DFT results

Task: estimate the ωB97M-V//r2SCAN+rVV10 result for the reaction Zr(dmae)* + F* + Hdmae(g) → Zr(dmae)2* + HF(g) (dmae = 2-dimethylaminoethoxide) at a top Zr atom (originally bonded to 6 F; already out on the surface, 6.4 Å from its lattice site) on fluorinated monoclinic ZrO2(-111) surface at a F coverage of 18.0 nm⁻² (1.33 nm² supercell with the surface rebuilt) (remark: not checked against measurements; includes a rearrangement of the surface; the surface has many rebuilt forms, and lower ones may exist; the surface is metastable, as it has a lower form).
Answer: reaction energy of the ligand's uptake -1.06 eV

Q: What does ωB97M-V//r2SCAN+rVV10 give for the reaction Hf(HCOO)3* + F* + HCOOH(g) → Hf(HCOO)4* + HF(g) at the added Hf atom (originally bonded to 6 F) on HfF4(100) with a single extra HfF4 formula unit (surface unit cell of 1.52 nm²) (remark: not checked against measurements)?
A: The reaction energy of the ligand's uptake is 0.23 eV.

Q: What does ωB97M-V//r2SCAN+rVV10 give for the reaction Al* + F* + H(Me2amd)(g) → Al(Me2amd)* + HF(g) (Me2amd = N,N'-dimethylacetamidinate) at a top Al atom (originally bonded to 6 F) on α-AlF3(01-12), six-coordinated site (surface unit cell of 1.92 nm²) (remark: not checked against measurements)?
A: The reaction energy of the ligand's uptake is -1.00 eV.

Q: What does ωB97M-V//r2SCAN+rVV10 give for the reaction Ga* + F* + Ga(NMe2)3(g) → Ga(NMe2)* + GaF(NMe2)2(g) at the added Ga atom (originally bonded to 6 F) on GaF3(01-12) with one added GaF3 unit (2.01 nm² cell) (remark: not checked against measurements; a state may be metastable)?
A: The reaction energy of the ligand's uptake is -1.12 eV.

Task: estimate the HSE06-D3(BJ)//r2SCAN+rVV10 result for the reaction Al* + F* + NH3(g) → Al(NH2)* + HF(g) at a top Al atom (originally bonded to 3 F and 3 O) on fluorinated α-Al2O3 (0001) surface with an F coverage of 10.2 nm⁻² (1.37 nm² supercell with the surface rebuilt) (remark: not checked against measurements; the surface has many rebuilt forms, and lower ones may exist).
Answer: reaction energy of the ligand's uptake -0.10 eV

Task: estimate the HSE06-D3(BJ)//r2SCAN+rVV10 result for the reaction Pd(NMe2)* + Cl* + HNMe2(g) → Pd(NMe2)2* + HCl(g) at a top Pd atom (originally bonded to 4 Cl) on α-PdCl2(110) surface (surface unit cell of 1.55 nm²) (remark: not checked against measurements).
Answer: reaction energy of the ligand's uptake 0.32 eV

Task: estimate the ωB97M-V//r2SCAN+rVV10 result for the reaction GaBr2* + F* + HBr(g) → GaBr3* + HF(g) at a top Ga atom (originally bonded to 3 N and 3 F) on GaN(0001) with 75 % F coverage relative to top-layer Ga (surface unit cell of 1.40 nm²) (remark: not checked against measurements; a state may be metastable; the polar slab has an unscreened field).
Answer: reaction energy of the ligand's uptake -0.54 eV

Q: What does rev-vdW-DF2//r2SCAN+rVV10 give for the reaction InCl3(py)* + pyridine(g) → InCl3(py)2* (py = pyridine) at a top In atom (originally bonded to 5 O) on bare bixbyite In2O3(111) surface (surface unit cell of 1.78 nm²) (remark: not checked against measurements; a state may be metastable)?
A: The reaction energy of the ligand's uptake is -1.15 eV.